[DFT (PBE)] C4Si3Ta (P3m1): lattice parameter along the a axis = 3.165 Å, unit-cell edge length c = 10.62 Å
[DFT (PBEsol)] C2GeSi2Sn (Cm): lattice parameter along the a axis = 5.859 Å, unit-cell edge length b = 11.43 Å, unit-cell edge length c = 3.111 Å
[r2SCAN meta-GGA] SrSnO3 (R-3), In substituting for Sn, 1 in 6: lattice parameter along the a axis = 5.644 Å, unit-cell edge length c = 16.22 Å, avg. dopant–NN distance (6 neighbors) = 2.172 Å, volume change per atom = 0.753 %
[r2SCAN+D3(BJ)] ordered WSe1.75Te0.25 (Pm), W-site Bi (Bi_{W}) (site 3 of 4), 25% Bi: lattice parameter along the a axis = 6.044 Å, unit-cell edge length b = 3.351 Å, unit-cell edge length c = 13.85 Å, avg. dopant–NN distance (6 neighbors) = 2.938 Å, volume change per atom = 10.36 %